DFT results

Within r2SCAN meta-GGA, a Ga atom (bonded to 4 O; 2.65 Å from the defect) at interstitial H (charge -1; as H on metal; nearest metals Zn at 1.8 Å, In at 1.9 Å, Ga at 2.6 Å, Zn at 2.7 Å and Ga at 3.4 Å) in a-InGaZnO₄ (low density, 5.53 g/cc) (remark: such values missed their lab check; a learned potential made the glass; usually not the lowest form at this charge) is found to have a gallium-71 quadrupolar coupling C_Q of -23.0 MHz and an EFG asymmetry parameter η of 0.54.